First-principles data

compound & symmetry & case & method & generalised configuration coordinate offset ΔQ between the +1 and 0 charge states [amu^½ Å] & peak atomic displacement for the +1/0 charge-state pair [angstrom] \\
\hline
4H-SiC & P63mc & Mg on Si's site next to interstitial C, on the quasi-cubic site of Si, net spin 1 μB at charge +1 and 0 μB at charge 0, in a metastable form at charge +1 & HSE06 hybrid DFT & 0.83 & 0.07 \\